Simulation summary

Within r2SCAN meta-GGA, an O atom (bonded to 2 Ga and 1 Zn at 1.83 to 1.96 Å) (the lower in coupling of 2 such) in non-crystalline Ga-Zn oxide of metal composition Ga:Zn = 2:1 (defect-free, quenched sample 8) (remark: such values missed their lab check; a learned potential made the glass) is found to have a ¹⁷O NMR quadrupolar coupling parameter C_Q of -4.78 MHz and an electric-field-gradient (EFG) asymmetry η of 0.77. Within r2SCAN meta-GGA, an O atom (bonded to 1 In and 2 Ga at 1.79 to 2.11 Å) in amorphous In-Ga-Zn oxide (In:Ga:Zn = 1:4:1) (defect-free, quenched sample 3) (remark: such values missed their lab check; a learned potential made the glass) is found to have a ¹⁷O NMR quadrupolar coupling parameter C_Q of 4.28 MHz and an electric-field-gradient (EFG) asymmetry η of 0.83. Within HSE06 on r2SCAN geometries, an O atom (bonded to 1 In and 3 Zn at 1.93 to 2.10 Å) in amorphous In-Zn oxide (In:Zn = 1:5) (defect-free, quenched sample 6) (remark: such values missed their lab check; a learned potential made the glass) is found to have a ¹⁷O NMR quadrupolar coupling parameter C_Q of 2.66 MHz. An O atom (bonded to 4 In at 2.08 to 2.43 Å) in amorphous InGaZnO_x (In/Ga/Zn molar ratio 2/3/1) (defect-free, quenched sample 5) was studied in r2SCAN meta-GGA (remark: such values missed their lab check; a learned potential made the glass), where its ¹⁷O NMR quadrupolar coupling parameter C_Q equals 2.81 MHz and its electric-field-gradient (EFG) asymmetry η equals 0.73.